Simulation summary

C on Si's site in β-Si3N4 (P63/m) (charge -2, C relaxed off the site) was studied in r²SCAN, where its distance from C to N (the 2 nearest N among the neighbors of C and of its starting site) equals 1.51 Å, its stretching force constant between C and N (the 2 nearest N among the neighbors of C and of its starting site) equals 9.5 eV/Å², its distance from C to N (the 3rd nearest N among the neighbors of C and of its starting site) equals 1.53 Å, its stretching force constant between C and N (the 3rd nearest N among the neighbors of C and of its starting site) equals 6.1 eV/Å², its distance from C to Si (the nearest Si among the neighbors of C and of its starting site) equals 1.94 Å and its stretching force constant between C and Si (the nearest Si among the neighbors of C and of its starting site) equals 9.7 eV/Å².
Interstitial C in BN (F-43m) (charge +1, 1 unpaired electron) was studied in GGA-PBEsol (remark: from a small supercell, whose images affect the defect strongly), where its distance from C to N (the nearest N) equals 1.23 Å, its stretching force constant between C and N (the nearest N) equals 71.5 eV/Å², its distance from C to B (the 2 nearest B) equals 1.51 Å and its stretching force constant between C and B (the 2 nearest B) equals 20.1 eV/Å².